Calculated properties

Task: estimate the RPBE on rescaled r2SCAN geometries result for decohesion at a (0001) layer of chromium atoms substituting for ruthenium in elemental ruthenium (Ru) (P6$_3$/mmc) (3.95 Cr per nm² or 1 per 4 primitive cells of the plane, neutral cell, cut between atomic planes 2.13 Å apart) (remark: the same calculation in r2SCAN missed its lab check; may be of another magnetic state).
Answer: segregation energy per Cr atom from the bulk to the relaxed fracture surface (negative for an embrittler) 0.06 eV and relative shift of the relaxed separation work from the pure-crystal value 0.7 %